Calculated properties

According to hybrid DFT (HSE06), trigonal barium nickel oxide BaNiO2 in P3121, trigonal (spins 120° order) (remark: doubtful) has an energy relative to the parallel start of 17.87 meV per Ni atom.